Relaxed structures from a DFT study of the gas-phase ligand exchange Al(C2H5)(CH3)Cl + Zn(C2H5)2 → Al(C2H5)2Cl + Zn(C2H5)(CH3)

They can include metastable forms and fragments. Learned potentials proposed many of the starting structures.

The reactants' complex (1 Al, 7 C, 1 Cl, 18 H and 1 Zn atoms, singlet), relaxed in ωB97X-D3(BJ):
28
pbc="F F F"
Al 0.732 0.656 1.525
C -0.395 -0.596 2.533
H -0.695 -0.133 3.491
H 0.2 -1.486 2.812
C -1.649 -1.038 1.762
H -1.394 -1.552 0.816
H -2.285 -1.742 2.326
H -2.295 -0.178 1.508
C 2.4 1.451 2.144
H 3.181 0.691 2.327
H 2.243 1.987 3.095
H 2.812 2.182 1.429
Cl -0.688 2.364 0.929
Zn -0.823 0.654 -0.656
C -2.018 0.256 -2.156
H -2.006 1.105 -2.861
H -3.052 0.2 -1.774
C -1.646 -1.045 -2.881
H -0.622 -1.007 -3.292
H -1.686 -1.916 -2.205
H -2.322 -1.264 -3.726
C 1.113 -0.269 -0.343
H 0.616 -1.136 -0.816
H 1.797 -0.792 0.357
C 1.957 0.496 -1.379
H 1.33 0.925 -2.181
H 2.703 -0.148 -1.872
H 2.494 1.336 -0.913
